We ran DFT-HSE06 on O on N's site next to Si on N's site in β-Si3N4 (P63/m) (in its lowest form at each charge) (remark: not checked against measurements) and found that its ε(0/-) − Ev is 3.97 eV, its pressure dependence of the (0/-1) level above EV, d(ET − EV)/dP is 37 meV/GPa and its pressure dependence of the (0/-1) level depth below EC, d(EC − ET)/dP is -24 meV/GPa.

We ran DD-RSH-CAM on interstitial Mn in diamond-cubic germanium (remark: an unsure finite-size correction; a lower state may be missing; spin-orbit coupling matters here, and is left out; a less sure level; may be too deep; less sure for a partly filled d or f shell; this method missed its lab check) and found that its ε(2+/+) − Ev is 0.67 eV and its Ec − ε(2+/+) is 0.04 eV.

When Br on O's site in α-Al2O3 (R-3c) is calculated with G₀W₀@r2SCAN + r2SCAN relaxation energies (remark: an unsure finite-size correction; the carriers may be the host's own; a charge may not be stable; the host's gap may be too narrow; not converged with the cell's size; not checked against measurements), the ε(3+/2+) − Ev is 0.96 eV.

In the lab, BN (cubic, F-43m) shows a defect level below the conduction band of 0.32 eV (single crystal, for S, donor, activation energy). When S on the N site in zinc-blende boron nitride is calculated with HSE06 + a hydrogenic model with r2SCAN's band mass (remark: the host's gap may be too narrow; this method missed its lab check), the ε(+/0) − Ev is 5.68 eV and the Ec − ε(+/0) is 0.11 eV.

When a vacant Ga site complexed with Mn on the Ga site in hexagonal gallium mononitride (net spin 5 μB at charge 0 and 4 μB at charge -1) is calculated with HISS (remark: the spin is unsure; this method missed its lab check), the ε(0/-) − Ev is 1.85 eV and the Ec − ε(0/-) is 2.20 eV.

We ran DD-r2SCAN on interstitial Co in 4H-carborundum (net spin 2 μB at charge +1 and 1 μB at charge 0, in a metastable form at charge +1) (remark: one charge is never the lowest (negative U)) and found that its ε(+/0) − Ev is 1.72 eV and its Ec − ε(+/0) is 1.78 eV.

When P on the O site in alpha-quartz silicon(IV) oxide (P3221) (net spin 1 μB at charge +4 and 0 μB at charge +3, in a metastable form at charge +4) is calculated with DFT-r2SCAN (remark: it has rearranged away from the named sites; one charge is never the lowest (negative U); an unsure charge correction; one charge would lose its carrier to a band; this method missed its lab check), the ε(4+/3+) − Ev is -0.23 eV and the Ec − ε(4+/3+) is 6.84 eV.

When Na on the Al site in ordered Ga0.125Al0.875N (Cm) (an ordered alloy, on the 2a site with 4 N neighbours at a mean 1.90 Å) is calculated with r2SCAN with HSE06 band edges + a polaron self-interaction correction (remark: a lower state may be missing; the host's gap may be too narrow), the ε(-/2-) − Ev is 2.25 eV and the Ec − ε(-/2-) is 2.98 eV.

We ran DFT-HSE06 on Si on the F site in rhombohedral yttrium oxide fluoride (R-3m) (remark: the host's gap may be too narrow) and found that its ε(0/-) − Ev is 5.09 eV and its Ec − ε(0/-) is 1.54 eV.

When interstitial W in monoclinic arsenic(III) selenide is calculated with DFT-HSE06 (remark: a lower state may be missing; spin-orbit coupling matters here, and is left out; less sure for a partly filled d or f shell; this method missed its lab check), the ε(3+/+) − Ev is 0.48 eV, the Ec − ε(3+/+) is 1.57 eV, the ε(+/0) − Ev is 0.96 eV, the Ec − ε(+/0) is 1.10 eV, the ε(0/2-) − Ev is 1.56 eV and the Ec − ε(0/2-) is 0.50 eV.

We ran r2SCAN+rVV10 with spin–orbit coupling on Ta_Mo in free-standing monolayer 2H-MoS2 (remark: such values missed their lab check) and found that its ε(+/0) − Ev is -0.31 eV, its Ec − ε(+/0) is 2.04 eV, its (+1/0) charge transition level relative to the vacuum level is -6.44 eV, its ε(0/-) − Ev is 0.51 eV, its Ec − ε(0/-) is 1.21 eV and its (0/-1) charge transition level relative to the vacuum level is -5.61 eV.

When interstitial As in c-elemental silicon (net spin 0 μB at charge +1 and 1 μB at charge 0) is calculated with DD-r2SCAN, the ε(+/0) − Ev is 0.29 eV and the Ec − ε(+/0) is 0.86 eV.

When V_Sn in free-standing monolayer SnS (puckered) is calculated with dielectric-dependent range-separated hybrid r2SCAN (remark: an unsure charge correction; such values missed their lab check), the ε(2+/0) − Ev is 0.53 eV, the Ec − ε(2+/0) is 2.56 eV and the (+2/0) charge transition level relative to the vacuum level is -5.15 eV.

We ran rev-vdW-DF2 on Ir_W in free-standing monolayer 2H-WSe2 (remark: such values missed their lab check) and found that its ε(2+/+) − Ev is -0.55 eV, its Ec − ε(2+/+) is 2.15 eV, its (+2/+1) charge transition level relative to the vacuum level is -5.86 eV, its ε(+/0) − Ev is 0.53 eV, its Ec − ε(+/0) is 1.07 eV and its (+1/0) charge transition level relative to the vacuum level is -4.78 eV.

When a lone Al adatom on free-standing Cairo-pentagonal monolayer PdSe2 is calculated with DFT-HSE06 (remark: such values missed their lab check), the ε(+/0) − Ev is 0.88 eV, the Ec − ε(+/0) is 1.34 eV, the (+1/0) charge transition level relative to the vacuum level is -5.10 eV, the ε(0/-) − Ev is 1.32 eV, the Ec − ε(0/-) is 0.89 eV and the (0/-1) charge transition level relative to the vacuum level is -4.65 eV.

We ran G₀W₀@r2SCAN + r2SCAN relaxation energies on interstitial W in ordered Sc0.125Al0.875N (Cm) (an ordered alloy) (remark: a lower state may be missing; spin-orbit coupling matters here, and is left out; less sure for a partly filled d or f shell; the host's gap may be too narrow; not converged with the cell's size; not checked against measurements) and found that its ε(+/0) − Ev is 4.39 eV.

We ran r2SCAN+rVV10 with spin–orbit coupling on Zr_W in free-standing monolayer 2H-WS2 (remark: such values missed their lab check) and found that its ε(0/-) − Ev is 0.47 eV, its Ec − ε(0/-) is 1.24 eV, its (0/-1) charge transition level relative to the vacuum level is -5.25 eV, its ε(-/2-) − Ev is 1.54 eV, its Ec − ε(-/2-) is 0.17 eV and its (-1/-2) charge transition level relative to the vacuum level is -4.18 eV.

When interstitial Mo in ferroelectric lithium metatantalate (R3c) is calculated with DFT-HSE06 (remark: a lower state may be missing; less sure for a partly filled d or f shell; an unsure finite-size correction; the host's gap is unsure; the guest may have taken a host atom's site; this method missed its lab check), the ε(6+/5+) − Ev is 2.23 eV and the Ec − ε(6+/5+) is 3.26 eV.

We ran r2SCAN+rVV10 on Cr_Mo in free-standing monolayer 2H-MoTe2 (remark: such values missed their lab check) and found that its ε(+/0) − Ev is -0.18 eV, its Ec − ε(+/0) is 1.36 eV, its (+1/0) charge transition level relative to the vacuum level is -5.26 eV, its ε(0/-) − Ev is 1.00 eV, its Ec − ε(0/-) is 0.18 eV and its (0/-1) charge transition level relative to the vacuum level is -4.08 eV.

We ran DD-RSH-CAM on Y on the Be site in wurtzite beryllium monoxide (remark: the host's gap may be too wide; the carriers may be the host's own; this method missed its lab check) and found that its ε(+/0) − Ev is 9.16 eV and its Ec − ε(+/0) is 2.52 eV.

When interstitial Cu in tetragonal perovskite barium titanium oxide is calculated with G₀W₀@r2SCAN + r2SCAN relaxation energies (remark: the perfect host is probably unstable at 0 K; a lower state may be missing; less sure for a partly filled d or f shell; the host's gap is unsure; not converged with the cell's size; not checked against measurements), the ε(3+/2+) − Ev is 0.93 eV.

When interstitial C in wurtzite cadmium(II) sulfide is calculated with r2SCAN+rVV10 with HSE06 band edges (remark: a lower state may be missing; an unsure finite-size correction; a charge may not be stable), the ε(3+/2+) − Ev is 0.48 eV and the Ec − ε(3+/2+) is 1.75 eV.

When Tc on Ga's site in InGaZnO4 (P2/m) (with its cations ordered, in its lowest form at each charge) is calculated with DFT-r2SCAN (remark: one charge would lose its carrier to a band; not checked against measurements), the ε(+/0) − Ev is 1.92 eV, the pressure dependence of the (+1/0) level above EV, d(ET − EV)/dP is -5 meV/GPa and the pressure dependence of the (+1/0) level depth below EC, d(EC − ET)/dP is 24 meV/GPa.

When interstitial Al in beta-MoSi2 (P6222) is calculated with DFT-HSE06 (remark: an unsure finite-size correction; a charge may not be stable; a lower state may be missing; the guest may have taken a host atom's site; this method missed its lab check), the ε(3+/2+) − Ev is 0.22 eV, the Ec − ε(3+/2+) is 0.31 eV, the ε(2+/+) − Ev is 0.25 eV and the Ec − ε(2+/+) is 0.28 eV.

When interstitial Zn in zinc-blende Si0.5Ge0.5 (an ordered alloy, net spin 1 μB at charge +1 and 0 μB at charge 0) is calculated with DFT-r2SCAN (remark: this method missed its lab check), the ε(+/0) − Ev is 0.25 eV and the Ec − ε(+/0) is 0.52 eV.

When S on the O site in ordered Hf0.5Zr0.5O2 (Cmmm) (on the 4j site with 2 Hf + 1 Zr neighbours at a mean 2.10 Å) is calculated with r2SCAN with HSE06 band edges (remark: the host's gap may be too narrow), the ε(4+/0) − Ev is 1.87 eV and the Ec − ε(4+/0) is 3.43 eV.

We ran DFT-HSE06 on Tc on the Mg site in periclase (magnesium monoxide) (in its lowest form at each charge) (remark: not checked against measurements) and found that its ε(+/0) − Ev is 4.10 eV, its pressure dependence of the (+1/0) level above EV, d(ET − EV)/dP is 0 meV/GPa and its pressure dependence of the (+1/0) level depth below EC, d(EC − ET)/dP is 64 meV/GPa.

We ran dielectric-dependent range-separated hybrid r2SCAN on an interstitial atom of H sitting inside the free-standing InSe monolayer (remark: one charge is never the lowest in HSE06 (negative U); such values missed their lab check) and found that its ε(+/0) − Ev is 2.23 eV, its Ec − ε(+/0) is 0.94 eV, its (+1/0) charge transition level relative to the vacuum level is -4.71 eV, its ε(0/-) − Ev is 1.80 eV, its Ec − ε(0/-) is 1.38 eV and its (0/-1) charge transition level relative to the vacuum level is -5.15 eV.

We ran HSE06 on r2SCAN geometries on an extra Cu atom in amorphous SiBCN with 8% H (mean over cells' lowest sites) (remark: not checked against measurements; the glass is a bond-switching model; the guest binds to a flaw of the glass in some cells; an electronic state is unsure) and found that its ε(2+/+) − Ev is 0.76 eV.

When a vacancy of Hf in free-standing monolayer 1T-HfSe2 is calculated with dielectric-dependent range-separated hybrid r2SCAN (remark: the same atoms are lower as another defect; no stable state was found at the charge between them; a charge is only barely stable; such values missed their lab check), the ε(2+/0) − Ev is 0.08 eV, the Ec − ε(2+/0) is 1.97 eV and the (+2/0) charge transition level relative to the vacuum level is -6.41 eV.

When Ge substituting for S in free-standing monolayer 1T-HfS2 is calculated with rev-vdW-DF2 (remark: depends on the cell's size; such values missed their lab check), the ε(+/0) − Ev is 1.28 eV, the Ec − ε(+/0) is -0.05 eV and the (+1/0) charge transition level relative to the vacuum level is -5.24 eV.

We ran DD-RSH-CAM on interstitial W in AlSb (F-43m) (remark: a lower state may be missing; spin-orbit coupling matters here, and is left out; a less sure level; less sure for a partly filled d or f shell; a charge may not be stable; this method missed its lab check) and found that its ε(2+/+) − Ev is 0.20 eV and its Ec − ε(2+/+) is 1.59 eV.